Relaxed structures from a DFT study of interstitial Na at the perfect screw dislocation in CdTe (F-43m)

They can include metastable forms and reference structures, such as a clean host or a free molecule. Learned potentials proposed many of the starting structures, and made any amorphous part.

The defect in the dipole's cell (Cd288NaTe288, charge -1), relaxed in r2SCAN:
577
Lattice="24.4714 -22.6404 2.3182 23.7863 22.6404 -2.3204 0 0 18.5481" pbc="T T T"
Cd 33.027 11.861 -0.907
Cd 30.338 8.076 -0.783
Cd 16.937 11.726 -0.828
Te 16.939 14.56 -0.772
Te 27.671 7.107 -0.652
Te 22.305 10.816 -0.657
Te 30.35 10.909 -0.721
Cd 22.295 7.979 -0.647
Cd 24.972 11.787 -0.622
Te 24.967 14.621 -0.48
Cd 19.605 15.51 -0.533
Cd 27.635 15.594 -0.528
Te 19.563 18.337 -0.23
Te 27.581 18.423 -0.25
Cd 22.22 19.32 -0.172
Te 2.286 -0.471 0.217
Cd 45.16 0.419 0.313
Cd 4.942 0.51 0.272
Cd 30.572 -3.217 0.377
Te 42.497 -0.566 0.434
Cd 14.453 -3.306 0.48
Te 10.303 -0.438 0.5
Te 4.897 3.336 0.544
Cd 7.563 4.285 0.747
Te 36.154 -4.296 0.817
Cd 39.834 4.216 0.792
Te 7.561 7.12 0.804
Cd 36.098 -7.126 1.013
Te 39.742 7.053 0.97
Te 37.051 3.516 1.113
Cd 10.247 8.014 1.083
Cd 34.369 8.053 1.232
Cd 12.93 11.747 1.172
Te 12.942 3.245 1.29
Te 15.605 7.017 1.346
Cd 11.917 -6.958 1.4
Cd 12.922 0.408 1.405
Te 34.364 10.891 1.386
Cd 15.624 4.176 1.533
Te 31.69 7.139 1.525
Te 18.289 10.786 1.496
Te 9.244 -7.943 1.604
Cd 31.67 4.314 1.6
Cd 18.282 7.949 1.553
Cd 28.994 11.835 1.609
Te 11.93 -4.125 1.718
Te 20.986 3.25 1.736
Te 23.65 7.057 1.676
Cd 26.316 8.03 1.668
Te 26.326 10.865 1.69
Cd 20.958 11.743 1.659
Te 29.015 3.342 1.773
Cd 23.648 4.223 1.803
Te 20.955 14.577 1.78
Te 28.992 14.669 1.773
Cd 23.62 15.55 1.849
Cd 38.634 -3.514 1.902
Te 18.351 -0.566 1.856
Te 34.276 -0.475 1.875
Cd 36.712 0.919 1.863
Cd 6.457 -3.233 1.966
Cd 21.007 0.418 1.985
Cd 29.029 0.522 2.036
Te 26.387 -0.477 2.084
Te 23.567 18.377 2.127
Cd 26.227 19.359 2.093
Te 23.88 -4.266 2.493
Cd 18.52 -3.349 2.524
Cd 26.536 -3.291 2.525
Te 46.532 -0.511 2.599
Te 6.288 -0.443 2.572
Cd 0.935 0.471 2.553
Te 31.965 -4.181 2.701
Cd 24.004 -18.417 2.826
Cd 23.948 -7.093 2.784
Te 15.868 -4.297 2.806
Cd 41.083 0.374 2.788
Cd 8.935 0.532 2.823
Te 21.334 -19.388 2.891
Te 26.666 -11.777 2.947
Te 21.284 -8.056 2.855
Te 29.331 -7.98 2.863
Cd 34.659 -3.298 2.934
Te 23.993 -15.581 2.959
Cd 26.663 -14.616 2.97
Cd 21.299 -10.889 2.978
Cd 29.338 -10.82 3.032
Cd 32.005 -7.033 3.007
Cd 18.638 -14.661 3.083
Te 18.625 -11.829 3.145
Cd 15.919 -7.116 3.103
Te 41.096 3.211 3.089
Te 8.918 3.355 3.076
Te 38.461 -0.725 3.176
Te 34.711 -11.783 3.254
Cd 38.411 8.027 3.319
Te 37.419 -8.054 3.369
Te 11.589 7.052 3.426
Cd 13.254 -10.804 3.501
Cd 35.665 4.385 3.504
Te 14.271 10.803 3.515
Cd 11.593 4.209 3.577
Te 35.697 7.186 3.578
Te 13.25 -7.968 3.676
Cd 14.273 7.964 3.652
Cd 33.027 11.858 3.727
Te 14.307 -0.655 3.844
Cd 16.949 11.715 3.808
Cd 40.083 -7.149 3.869
Cd 7.881 -7.017 3.948
Te 16.956 3.205 3.879
Te 33.033 3.357 3.897
Te 19.628 7.01 3.883
Cd 30.336 8.078 3.854
Te 30.349 10.911 3.915
Te 16.955 14.549 3.874
Cd 19.623 4.171 4.035
Te 27.67 7.107 3.984
Cd 22.295 7.978 3.988
Te 22.306 10.815 3.979
Cd 24.974 11.787 4.014
Cd 16.95 0.358 4.127
Te 25.003 3.296 4.132
Cd 27.661 4.275 4.092
Cd 19.618 15.509 4.105
Cd 27.636 15.596 4.108
Te 40.059 -4.318 4.207
Te 7.82 -4.181 4.248
Cd 10.466 -3.174 4.158
Te 24.97 14.621 4.156
Te 22.377 -0.514 4.333
Cd 32.949 0.543 4.255
Cd 42.716 -3.341 4.424
Te 30.337 -0.464 4.385
Cd 25.032 0.468 4.383
Te 19.572 18.335 4.41
Te 27.585 18.424 4.387
Cd 22.227 19.319 4.465
Cd 22.529 -3.322 4.793
Te 2.29 -0.469 4.849
Te 19.874 -4.299 4.856
Te 27.897 -4.233 4.866
Cd 45.162 0.424 4.941
Cd 4.945 0.513 4.907
Cd 30.556 -3.261 4.975
Te 25.356 -19.341 5.134
Te 25.298 -8.025 5.113
Cd 14.449 -3.306 5.115
Te 42.497 -0.556 5.055
Te 10.305 -0.438 5.136
Cd 19.989 -18.461 5.232
Cd 28.022 -18.371 5.183
Cd 19.937 -7.121 5.17
Cd 27.964 -7.063 5.164
Te 4.899 3.339 5.18
Te 28.015 -15.536 5.29
Cd 22.64 -14.662 5.283
Te 22.642 -11.824 5.295
Cd 25.31 -10.861 5.26
Te 36.09 -4.177 5.343
Te 19.968 -15.623 5.388
Cd 30.687 -14.582 5.428
Te 30.693 -11.743 5.364
Te 17.271 -8.059 5.415
Te 33.372 -7.965 5.352
Cd 39.747 4.199 5.428
Cd 7.564 4.289 5.383
Te 7.564 7.124 5.44
Cd 17.28 -10.889 5.475
Cd 33.375 -10.811 5.547
Cd 36.052 -7.019 5.612
Cd 37.082 0.408 5.601
Te 39.73 7.035 5.612
Te 37.062 3.255 5.683
Cd 10.249 8.021 5.718
Te 14.597 -11.777 5.794
Cd 12.921 11.787 5.795
Te 12.943 3.243 5.928
Cd 34.341 8.099 5.932
Cd 11.915 -6.957 6.037
Cd 12.924 0.406 6.043
Te 15.611 7.009 5.995
Te 34.356 10.925 6.042
Te 18.294 10.78 6.136
Te 9.243 -7.944 6.24
Cd 15.627 4.169 6.176
Cd 31.669 4.307 6.221
Te 31.677 7.138 6.164
Cd 18.287 7.944 6.192
Cd 28.993 11.84 6.245
Te 23.648 7.059 6.312
Cd 26.314 8.032 6.303
Te 26.325 10.867 6.327
Cd 20.963 11.739 6.298
Te 11.927 -4.124 6.355
Te 20.983 3.251 6.372
Te 29.011 3.338 6.412
Cd 23.645 4.225 6.438
Te 20.96 14.573 6.419
Te 28.992 14.673 6.411
Cd 38.615 -3.314 6.51
Te 18.347 -0.564 6.493
Te 34.444 -0.447 6.463
Cd 23.624 15.548 6.487
Cd 6.46 -3.231 6.603
Cd 21.003 0.419 6.621
Te 26.375 -0.477 6.728
Cd 29.018 0.516 6.696
Cd 26.232 19.359 6.73
Te 23.573 18.375 6.764
Te 23.879 -4.268 7.128
Cd 18.512 -3.349 7.153
Cd 26.537 -3.29 7.158
Te 46.538 -0.511 7.224
Te 6.293 -0.441 7.206
Cd 0.939 0.471 7.185
Te 31.925 -4.199 7.329
Cd 23.944 -7.094 7.419
Te 15.863 -4.297 7.441
Cd 41.117 0.368 7.426
Te 21.339 -19.386 7.534
Cd 24.007 -18.416 7.465
Te 21.281 -8.062 7.491
Te 29.328 -7.983 7.5
Cd 34.562 -3.19 7.463
Cd 8.94 0.535 7.459
Te 23.993 -15.581 7.596
Cd 26.663 -14.617 7.607
Te 26.665 -11.779 7.585
Cd 21.294 -10.895 7.615
Cd 32.006 -7.042 7.644
Cd 18.627 -14.678 7.721
Cd 29.336 -10.821 7.667
Cd 15.918 -7.114 7.741
Te 41.09 3.212 7.707
Te 8.92 3.359 7.712
Te 18.621 -11.842 7.781
Te 38.474 -0.661 7.763
Te 34.712 -11.776 7.89
Te 37.4 -8.014 7.957
Cd 35.708 4.242 8.033
Cd 38.391 8.014 7.954
Cd 13.256 -10.801 8.142
Te 11.591 7.056 8.061
Te 14.262 10.825 8.14
Cd 11.595 4.213 8.213
Te 35.711 7.079 8.182
Te 13.25 -7.964 8.315
Cd 14.269 7.984 8.286
Cd 16.946 11.713 8.442
Cd 33.019 11.874 8.386
Cd 40.069 -7.151 8.495
Te 14.307 -0.655 8.484
Te 16.959 3.202 8.521
Te 33.038 3.36 8.516
Te 19.631 7.008 8.525
Cd 30.326 8.086 8.487
Te 16.95 14.547 8.499
Cd 7.882 -7.017 8.585
Te 27.663 7.11 8.622
Cd 22.297 7.977 8.628
Te 22.308 10.814 8.62
Te 30.344 10.918 8.553
Cd 19.626 4.169 8.676
Cd 27.657 4.279 8.723
Cd 24.975 11.787 8.653
Cd 19.615 15.503 8.739
Cd 27.636 15.596 8.748
Te 40.047 -4.327 8.781
Cd 10.467 -3.173 8.797
Cd 16.951 0.354 8.769
Cd 33.049 0.537 8.764
Te 24.998 3.3 8.769
Te 24.97 14.621 8.797
Te 7.82 -4.18 8.887
Te 22.368 -0.513 8.97
Te 30.403 -0.445 9.006
Cd 25.02 0.473 9.022
Te 19.572 18.329 9.036
Te 27.583 18.425 9.028
Cd 42.696 -3.353 9.056
Cd 22.228 19.315 9.1
Cd 22.503 -3.323 9.412
Te 19.856 -4.306 9.487
Te 27.898 -4.225 9.5
Te 2.299 -0.469 9.479
Cd 4.954 0.514 9.541
Cd 30.555 -3.238 9.601
Cd 45.184 0.427 9.571
Te 25.297 -8.023 9.749
Te 42.527 -0.564 9.683
Te 25.359 -19.341 9.772
Cd 28.025 -18.371 9.82
Cd 19.931 -7.128 9.805
Cd 27.962 -7.056 9.796
Te 36.08 -4.162 9.838
Cd 14.453 -3.306 9.755
Te 10.303 -0.436 9.775
Te 4.902 3.34 9.817
Cd 19.976 -18.459 9.868
Te 28.016 -15.536 9.927
Cd 22.641 -14.661 9.921
Te 22.642 -11.823 9.932
Cd 25.311 -10.86 9.897
Te 19.969 -15.622 10.026
Te 30.693 -11.743 9.999
Te 33.374 -7.963 9.989
Cd 7.567 4.291 10.02
Cd 30.689 -14.582 10.064
Cd 17.273 -10.9 10.11
Te 17.266 -8.069 10.051
Cd 37.048 0.443 10.139
Cd 39.761 4.194 10.053
Te 7.566 7.126 10.076
Cd 33.374 -10.809 10.184
Cd 36.05 -6.998 10.218
Te 39.73 7.032 10.245
Te 37.069 3.27 10.307
Te 14.59 -11.791 10.43
Cd 10.252 8.021 10.354
Cd 12.917 11.808 10.425
Cd 34.372 8.05 10.524
Te 12.943 3.246 10.565
Te 15.608 7.017 10.626
Cd 11.917 -6.955 10.677
Cd 12.922 0.409 10.68
Te 34.365 10.887 10.667
Cd 15.625 4.176 10.811
Cd 31.665 4.328 10.82
Te 31.683 7.153 10.789
Cd 18.285 7.947 10.829
Te 18.291 10.784 10.773
Te 9.241 -7.932 10.885
Cd 26.314 8.032 10.945
Cd 20.96 11.741 10.936
Cd 28.991 11.837 10.887
Te 11.93 -4.122 10.994
Te 20.985 3.249 11.014
Te 29.015 3.344 11.04
Te 23.649 7.057 10.954
Te 26.323 10.867 10.968
Cd 38.606 -3.329 11.064
Te 18.348 -0.568 11.134
Te 34.439 -0.448 11.073
Cd 23.648 4.223 11.08
Te 20.955 14.575 11.058
Te 28.99 14.671 11.051
Cd 23.619 15.549 11.125
Cd 6.459 -3.231 11.242
Cd 21.003 0.417 11.264
Cd 29.04 0.519 11.295
Te 26.388 -0.465 11.354
Te 23.565 18.377 11.405
Cd 26.225 19.36 11.369
Cd 26.476 -3.28 11.748
Te 23.837 -4.275 11.752
Cd 18.52 -3.352 11.799
Te 46.564 -0.512 11.849
Te 6.288 -0.441 11.848
Cd 0.962 0.474 11.819
Te 31.939 -4.184 11.955
Cd 34.609 -3.205 11.996
Cd 41.135 0.373 12.032
Cd 24.006 -18.415 12.101
Te 21.276 -8.064 12.128
Te 29.326 -7.981 12.132
Cd 23.939 -7.1 12.054
Te 15.867 -4.299 12.081
Cd 8.936 0.535 12.098
Te 21.337 -19.384 12.167
Te 23.995 -15.58 12.233
Cd 26.665 -14.616 12.243
Te 26.666 -11.778 12.221
Cd 21.29 -10.897 12.251
Cd 29.339 -10.822 12.304
Cd 31.997 -7.029 12.268
Te 38.491 -0.665 12.26
Te 41.089 3.213 12.344
Te 8.92 3.359 12.35
Cd 18.624 -14.678 12.357
Te 18.618 -11.843 12.418
Cd 15.918 -7.118 12.377
Te 34.715 -11.776 12.522
Te 37.382 -7.989 12.585
Cd 38.399 8.015 12.586
Cd 35.731 4.25 12.659
Te 11.59 7.058 12.699
Cd 13.253 -10.806 12.777
Te 35.718 7.084 12.816
Te 14.259 10.829 12.766
Cd 11.594 4.214 12.85
Cd 14.268 7.988 12.918
Te 13.25 -7.969 12.951
Cd 33.028 11.856 13.007
Cd 40.066 -7.175 13.127
Te 14.307 -0.656 13.12
Te 33.033 3.43 13.137
Cd 30.337 8.078 13.125
Cd 16.943 11.718 13.079
Te 16.944 14.552 13.138
Cd 7.878 -7.012 13.23
Te 16.957 3.204 13.156
Te 19.628 7.011 13.162
Te 30.349 10.911 13.19
Cd 33.008 0.63 13.279
Cd 19.624 4.172 13.313
Te 27.67 7.108 13.259
Cd 22.295 7.978 13.266
Te 22.305 10.815 13.258
Cd 24.972 11.788 13.292
Te 40.042 -4.344 13.356
Cd 10.467 -3.173 13.435
Cd 16.95 0.356 13.406
Te 25.006 3.296 13.408
Cd 27.664 4.277 13.355
Te 24.966 14.621 13.435
Cd 19.608 15.512 13.376
Cd 27.633 15.595 13.386
Te 7.819 -4.176 13.527
Te 22.378 -0.515 13.609
Te 30.403 -0.436 13.627
Cd 42.697 -3.368 13.683
Cd 25.032 0.467 13.657
Te 19.555 18.337 13.681
Te 27.58 18.424 13.665
Cd 22.212 19.32 13.736
Te 19.871 -4.302 14.133
Te 27.789 -4.25 14.102
Cd 22.525 -3.324 14.072
Cd 30.399 -3.249 14.13
Te 2.289 -0.469 14.129
Cd 45.225 0.43 14.192
Cd 4.945 0.512 14.183
Te 42.573 -0.567 14.269
Te 25.362 -19.339 14.407
Te 25.287 -8.032 14.386
Cd 19.933 -7.125 14.444
Cd 27.957 -7.08 14.432
Te 36.132 -4.126 14.425
Cd 14.452 -3.307 14.391
Te 10.303 -0.437 14.412
Cd 19.977 -18.462 14.505
Cd 28.027 -18.369 14.457
Cd 25.304 -10.867 14.532
Te 4.9 3.339 14.454
Te 28.019 -15.534 14.564
Cd 22.638 -14.664 14.556
Te 22.635 -11.827 14.568
Te 30.695 -11.741 14.637
Te 33.378 -7.968 14.606
Te 19.967 -15.624 14.661
Cd 30.691 -14.581 14.701
Cd 17.275 -10.898 14.747
Te 17.268 -8.066 14.688
Cd 37.187 0.398 14.666
Cd 39.753 4.194 14.689
Cd 7.565 4.29 14.657
Te 7.565 7.125 14.714
Cd 33.381 -10.82 14.82
Cd 36.035 -6.967 14.855
Te 37.068 3.233 14.936
Te 39.731 7.031 14.881
Cd 10.25 8.023 14.993
Te 14.593 -11.789 15.067
Cd 12.919 11.81 15.052
Te 12.943 3.246 15.202
Cd 34.374 8.055 15.156
Cd 11.916 -6.958 15.312
Cd 12.923 0.408 15.317
Te 15.607 7.018 15.258
Te 34.366 10.889 15.303
Cd 15.624 4.177 15.446
Te 31.689 7.146 15.434
Te 18.285 10.789 15.412
Te 9.244 -7.947 15.517
Cd 31.665 4.319 15.482
Cd 18.283 7.952 15.466
Cd 28.995 11.835 15.522
Te 11.93 -4.125 15.63
Te 20.987 3.25 15.649
Te 23.651 7.058 15.589
Cd 26.316 8.031 15.579
Te 26.326 10.865 15.603
Cd 20.955 11.744 15.573
Cd 38.784 -3.269 15.658
Cd 33.974 -3.041 15.704
Te 34.412 -0.27 15.663
Te 29.015 3.341 15.681
Cd 23.649 4.224 15.714
Te 20.95 14.578 15.693
Te 28.992 14.669 15.686
Te 18.351 -0.566 15.769
Cd 23.615 15.551 15.762
Cd 6.456 -3.23 15.881
Cd 21.007 0.418 15.898
Cd 29.035 0.518 15.92
Te 26.394 -0.477 15.995
Te 23.56 18.378 16.038
Cd 26.221 19.358 16.006
Te 23.877 -4.266 16.41
Cd 18.519 -3.35 16.435
Te 31.69 -4.27 16.522
Cd 26.535 -3.288 16.451
Te 46.531 -0.51 16.512
Te 6.288 -0.441 16.486
Cd 0.934 0.468 16.468
Cd 41.257 0.37 16.632
Cd 24.009 -18.415 16.737
Cd 23.943 -7.094 16.695
Te 15.867 -4.298 16.717
Cd 8.935 0.534 16.735
Te 21.341 -19.383 16.803
Te 21.28 -8.062 16.766
Te 29.315 -7.998 16.775
Te 38.631 -0.687 16.776
Te 23.993 -15.581 16.869
Cd 26.664 -14.622 16.88
Te 26.657 -11.785 16.857
Cd 21.292 -10.895 16.889
Cd 29.328 -10.837 16.942
Cd 32.013 -7.121 16.907
Cd 18.626 -14.678 16.993
Cd 15.919 -7.117 17.015
Te 41.097 3.209 16.973
Te 8.919 3.358 16.987
Te 18.619 -11.842 17.055
Te 34.714 -11.773 17.165
Te 37.388 -7.988 17.206
Cd 38.396 8.014 17.22
Cd 35.694 4.227 17.254
Te 11.589 7.056 17.336
Cd 13.255 -10.806 17.412
Te 35.716 7.069 17.445
Te 14.257 10.828 17.4
Cd 11.594 4.213 17.487
Te 13.25 -7.969 17.588
Cd 14.268 7.987 17.552
Cd 40.067 -7.137 17.761
Te 14.307 -0.655 17.756
Te 16.958 3.204 17.79
Te 33.03 3.393 17.8
Te 19.628 7.011 17.796
Cd 7.881 -7.017 17.859
Cd 19.624 4.172 17.948
Te 40.041 -4.328 18.048
Cd 16.951 0.357 18.041
Cd 32.972 0.596 18.044
Te 25.005 3.296 18.044
Cd 27.663 4.277 17.998
Cd 10.467 -3.175 18.071
Na 36.067 -1.587 18.052
Te 7.82 -4.181 18.161
Te 22.38 -0.514 18.244
Cd 42.677 -3.36 18.337
Te 30.375 -0.448 18.275
Cd 25.034 0.468 18.293
Cd 22.522 -3.323 18.707
Te 19.87 -4.302 18.769
Te 27.915 -4.223 18.786
Te 25.357 -19.343 19.045
Te 25.3 -8.02 19.023
Cd 19.981 -18.453 19.139
Cd 28.022 -18.374 19.095
Cd 19.934 -7.125 19.081
Cd 27.966 -7.057 19.078
Te 28.014 -15.539 19.202
Cd 22.645 -14.657 19.194
Te 22.643 -11.82 19.205
Cd 25.312 -10.857 19.172
Te 19.972 -15.616 19.299
Cd 30.687 -14.588 19.34
Te 30.689 -11.749 19.275
Te 17.268 -8.066 19.325
Te 33.381 -7.972 19.273
Cd 17.274 -10.898 19.383
Cd 33.369 -10.819 19.461
Te 14.591 -11.791 19.704
